Simulation summary

Calculations on InBi (P4/nmm, No. 129) (biaxially strained by +2.4% in the (001) plane, cell otherwise fixed) with r2SCAN-L (remark: doubtful) yield a density of states within about 0.2 eV of the Fermi energy of 0.350 states/eV per atom.

With r2SCAN, we obtain for BaPtS (P63/mmc, No. 194) a density of states within about 0.2 eV of the Fermi energy of 0.100 states/eV per atom.

With r2SCAN+SOC, we obtain for CsAgAsCl6 (C2) (-0.5% uniaxial strain along [001]) (remark: doubtful: the average over energy may be far from the value at the Fermi level itself, and can even change the other way) a density of states within about 0.2 eV of the Fermi energy of 0.577 states/eV per atom.

With AM05, we obtain for MgSc3Ru2 (P4/mmm, No. 123) a density of states within about 0.2 eV of the Fermi energy of 0.600 states/eV per atom.

With PBEsol, we obtain for Sc3Rh2In3 (P-62m, No. 189) a density of states within about 0.2 eV of the Fermi energy of 0.652 states/eV per atom, a VRH shear modulus G of 44.28 GPa, an E_VRH of 116.2 GPa, a C11 of 168.2 GPa, a C12 of 78.85 GPa and a C13 of 77.65 GPa.

Calculations on Ti3Al5 (Pmm2) with PBEsol yield a density of states within about 0.2 eV of the Fermi energy of 0.892 states/eV per atom.

Calculations on TiGaSi (Cmcm, No. 63) (at a pressure of 12 GPa) with LDA yield a density of states within about 0.2 eV of the Fermi energy of 0.463 states/eV per atom.

Calculations on SnSi4C (Imm2) (at 8 GPa) with HISS yield a density of states within about 0.2 eV of the Fermi energy of 0.034 states/eV per atom.